Calculated properties

As2BaSn2 in R-3m, rhombohedral (temperature: 600, doping: 20) was studied in r²SCAN with spin-orbit coupling, where its peak power factor with electrons at 600 K for 10 fs equals 27.0 μW/(cm K²), its conductivity mass with 10²⁰ holes per cm³ at 600 K equals 0.38 mₑ, its peak power factor with holes at 600 K for 10 fs equals 19.0 μW/(cm K²) and its peak power factor with holes at 600 K for 10 fs along the best axis equals 22.3 μW/(cm K²).